{"formula": "diamond-cubic Ge", "sg": "Fd-3m", "case": "point defect Ba_{Ge}", "xc": "DFT-r2SCAN", "nearest-neighbour Ba–Ge distance, charge state 0 [Å]": 2.87, "Ba displacement from the ideal lattice site, charge state 0 [Å]": 1.37, "nearest-neighbour Ba–Ge distance, charge state -1 [Å]": 3.11, "Ba displacement from the ideal lattice site, charge state -1 [Å]": 1.35, "nearest-neighbour Ba–Ge distance, charge state -2 [Å]": 3.11, "Ba displacement from the ideal lattice site, charge state -2 [Å]": 1.35}
{"formula": "zinc-blende Ge0.5Si0.5", "case": "point defect Ba_{Si}", "xc": "DFT-HSE06", "nearest-neighbour Ba–Ge distance, charge state 0 [Å]": 2.85, "Ba displacement from the ideal lattice site, charge state 0 [Å]": 1.27, "nearest-neighbour Ba–Ge distance, charge state -1 [Å]": 3.02, "Ba displacement from the ideal lattice site, charge state -1 [Å]": 1.28, "nearest-neighbour Ba–Ge distance, charge state -2 [Å]": 3.08, "Ba displacement from the ideal lattice site, charge state -2 [Å]": 1.29}